MACE-MPA-0 (machine-learned potential) predicts that rhombohedral FeAg in R3̄m, No. 166 (-0.8% biaxial strain in the (10-10) plane) has an elastic strain energy of 1.062 meV per atom and an average in-plane normal stress (+ tensile, − compressive) of -1.436 GPa.
PBEsol predicts that monoclinic Co₄Cu in Cm, No. 8 (-3% uniaxial strain along [100]) has a V/N of 10 A^3/atom.